O₃Rb₂Sn₂ (R3̄m, no. 166) by DFT-HSE06 => magnetization M 0.0 μ_B/atom
CoHf₄Pt (I422, no. 97) by DFT-r2SCAN => magnetization M 0.0 μ_B/atom
zincospiroffite (O₈Te₃Zn₂) by DFT-HSE06 => magnetization M 0.0 μ_B/atom
BiO₃Zn (R3, no. 146) by DFT-r2SCAN => magnetization M 0.0 μ_B/atom
MoO₆Sc₃ (R3̄, no. 148) by r2SCAN+U => magnetization M 0.0 μ_B/atom
Ni2FeSbO6 (R3) by DFT-HSE06 => magnetization M 0.0 μ_B/atom
Cd₂In₂O₅ (R3m, no. 160) by DFT-r2SCAN => magnetization M 0.0 μ_B/atom
Au₁₇Ba₂ (R3̄m, no. 166) by DFT-r2SCAN => magnetization M 0.0 μ_B/atom
Ba4Bi2O (I4mm) by r2SCAN+rVV10 => magnetization M 0.0 μ_B/atom
Li₇O₁₆W₅ (P1, no. 1) by r2SCAN+U+rVV10 => magnetization M 0.0 μ_B/atom
Cu2Ti3O8 (C2/m) by r2SCAN+U => magnetization M 0.0 μ_B/atom
Ag3Cd (I4/mmm) by DFT-r2SCAN => magnetization M 0.0 μ_B/atom
Sc5Bi2 (Pnma) by DFT-PBEsol (remark: the magnetic order is undecided) => magnetization M 0.0 μ_B/atom
As₃Cd₄Cs (P4/mmm, no. 123) by DFT-HSE06 => magnetization M 0.0 μ_B/atom
GeVO4 (I41md) by DFT-r2SCAN => magnetization M 0.0 μ_B/atom
PSbSnZn (Cc, no. 9) by HSEsol => magnetization M 0.0 μ_B/atom
GeLa₂Rh₂ (C2/c, no. 15) by DFT-r2SCAN => magnetization M 0.0 μ_B/atom
B₄Mn₂W (Immm, no. 71) by DFT-r2SCAN => magnetization M 0.6 μ_B/atom
F₆K₃Mo (Fm3̄m, no. 225) by r2SCAN+U (remark: the magnetic order is undecided) => magnetization M 0.3 μ_B/atom
CuPt₂ (P3̄m1, no. 164) by DFT-r2SCAN => magnetization M 0.0 μ_B/atom
CrOF (Pmn21) by r2SCAN+U => magnetization M 0.0 μ_B/atom
Cd₂InLiSe₄ (Cm, no. 8) by DFT-r2SCAN => magnetization M 0.0 μ_B/atom
AgAlTe₂ (I4̄2d, no. 122) by DFT-r2SCAN => magnetization M 0.0 μ_B/atom
Ga₂LaMg₃ (P6/mmm, no. 191) by DFT-r2SCAN => magnetization M 0.0 μ_B/atom
N₄SiTa₃ (Pm3̄m, no. 221) by DFT-r2SCAN => magnetization M 0.0 μ_B/atom
Hf4GaN2 (P63/mmc) by DFT-r2SCAN => magnetization M 0.0 μ_B/atom
K₂S₄Zn₃ (Ibam, no. 72) by DFT-r2SCAN => magnetization M 0.0 μ_B/atom
Lu₂O₄Sr (Cmcm, no. 63) by PBE0 => magnetization M 0.0 μ_B/atom
CdCu₄Hf (F4̄3m, no. 216) by DFT-r2SCAN => magnetization M 0.0 μ_B/atom
PbSc2Se4 (Pnma) by r2SCAN+rVV10 => magnetization M 0.0 μ_B/atom
RbPd3O6 (C2/m) by r2SCANh (remark: the magnetic order is undecided) => magnetization M 0.0 μ_B/atom
clinopyroxene CaZnGe2O6 (C2/c) by DFT-r2SCAN => magnetization M 0.0 μ_B/atom